Computed values

[MS-B86bl] AgIn5La in P4/mmm, -1.5% biaxial strain in the (001) plane (remark: doubtful): electronic DOS in a window of about ±0.2 eV centered on the Fermi energy = 0.422 states/eV per atom
[PET-OMat-S (machine-learned potential)] MnFe3P4 in Pmm2 (remark: without LO-TO splitting): top zone-centre optical mode = 380 cm-1
[r2SCAN+rVV10] PtS2F2 in C2/m, at 4.5 GPa: electronic DOS in a window of about ±0.2 eV centered on the Fermi energy = 0.404 states/eV per atom
[r²SCAN] CdPbSeTe in P4/nmm, at 3 GPa: lattice constant a = 4.371 Å, unit-cell parameter c = 11.70 Å, mass density = 7.819 g/cm³, mean NN distance = 2.762 Å, shortest Se–X distance (X in the first shell) = 2.638 Å, d_max from Se to its first coordination shell = 3.091 Å
[SG4] Sn2BiAsSe2S3 in Cm: volume = 24.9 Å³ per atom
[r²SCAN] S5TaW in C2/c: mean first-shell distance at the S site = 2.399 Å
[HSE06] Mo3NbTi2 in R-3m: single-crystal elastic constant C33 = 309.8 GPa, single-crystal elastic constant C44 = 60.07 GPa, ν_H = 0.343, longitudinal acoustic velocity (polycrystalline average) = 6.155 km/s, transverse acoustic velocity v_T in polycrystalline form = 3.010 km/s, Debye temperature Θ_D from the average sound velocity = 391.8 K
[r²SCAN] CFe2Ge2LaY in Cm: lattice constant a = 10.89 Å, b = 4.030 Å, unit-cell parameter c = 7.008 Å, mass density = 6.858 g/cm³, mean NN distance = 2.192 Å, lattice parameter β (conventional cell) = 128.6 deg
[WC] Ga2MgTi in P4/mmm: electronic DOS in a window of about ±0.2 eV centered on the Fermi energy = 0.377 states/eV per atom, Fermi-surface average of v_F = 5.323 10⁵ m/s, G_H = 65.80 GPa, Young's modulus E in the Hill approximation = 159.2 GPa, single-crystal elastic constant C11 = 169.8 GPa, single-crystal elastic constant C12 = 34.34 GPa
[MACE-MPA-0 (machine-learned potential)] AgFeRh4Al2 in P4/mmm: G_H = 69.67 GPa, Young's modulus E in the Hill approximation = 185.8 GPa, single-crystal elastic constant C11 = 290.9 GPa, single-crystal elastic constant C12 = 111.9 GPa, single-crystal elastic constant C13 = 160.1 GPa, single-crystal elastic constant C33 = 224.9 GPa
[rVV10] C6H10Te6 in C2, at 6 GPa: volume = 13.0 Å³ per atom
[MS-PBEl] GeNi3 in P6_3/mmc (remark: doubtful: it includes the strain energy of another functional's geometry): heat of formation = -0.28 eV atom⁻¹ [measured: GeNi3 (Pm-3m): formation enthalpy = -117 kJ/mol]
[HLE17] S5TeW2Zr in Cm (remark: doubtful): electron band mass = 2.94 m_e
[HSEsol] Cu2NiO4Sn in P2/m, spins 90° spiral: largest atomic spin magnetic moment = 1.692 Bohr magnetons, ΔE with respect to the FM-start solution = -1.083 meV per Ni atom
[HSE06] alpha-NbO2, +1% biaxial strain in the (001) plane, other dimensions held: min. optical phonon freq. at Γ (imag. as negative) = 78.96 cm-1
[HSE06+D3] C6H5NO3 in P21/m, at 1 GPa: calculated band-gap energy = 3.79 eV